Calculated properties

With PBEsol on r2SCAN+rVV10 geometries, we obtain for a free-standing Hf0.5Zr0.5O2 slab (parent phase: non-polar orthorhombic Pbcn, orientation: (111), cation layers: 5) (orientation given in the axes of a 4.9 × 5.7 × 5.2 Å cell, Hf planes alternating with Zr planes, 2 H2O per surface, in-plane cell area 48 Å²) (remark: the same calculation in r2SCAN+rVV10 missed its lab check; the bare film is only metastable; it may have no barrier to the lower form; only metastable) an adsorption energy per H2O relative to the bare film (negative if favorable) of -1.734 eV.
Calculations on a freestanding (101)-oriented HfO2 thin film 8 cation layers thick, cut from the ferroelectric orthorhombic Pca2_1 phase (peroxide-type oxygen adsorption on both sides, 3 O per side per 36 Å² cell, polar c-axis) with one-shot HSE06 on r2SCAN+rVV10 orbitals and geometries (remark: not checked against measurements; includes the effect of the field from its faces' net charge; the bare film is only metastable) yield an energy to add oxygen from O2 to the adsorbate-free film as peroxide, per added atom (negative if downhill) of 0.432 eV.
Calculations on a free-standing ZrO2 slab (parent phase: tetragonal P42/nmc, orientation: (112), cation layers: 8) (planes indexed in a 3.6 Å × 3.6 Å × 5.2 Å cell, peroxide-type O adatom coverage of 1 per 37 Å² cell on each face) with r2SCAN on r2SCAN+rVV10 geometries (remark: not checked against measurements; the bare film is only metastable) yield an energy to add oxygen from O2 to the adsorbate-free film as peroxide, per added atom (negative if downhill) of -0.370 eV.
Calculations on a freestanding AlN thin film with (0001) orientation and 6 cation layers derived from the wurtzite structure (P63mc) (2×2 cell, with 1 × (Cl⁻ added on the positive face and H⁺ added on the negative face) per 33 Å² cell, faces named by its polarization as cut) with r2SCAN+rVV10 (remark: not checked against measurements; the film left that phase as it relaxed, and what it became depends on the search; the bare film is only metastable) yield a reaction energy ΔE per +/− charge pair deposited on the surfaces of the adsorbate-free slab, with HCl as reactant (negative if downhill) of -9.247 eV.
Calculations on an isolated Al2O3(001) slab of 6 cation layers built from the θ phase (C2/m) (indexed on a 11.8 × 2.9 × 5.6 Å cell, 2×1 supercell, 1 O per face each replaced by 2 F, per 34 Å² cell) with PBEsol on r2SCAN+rVV10 geometries (remark: not checked against measurements) yield an E_sub per substitution of 2 F for one O on the pristine slab, using HF and producing H2O (negative when energetically favoured) of -2.384 eV.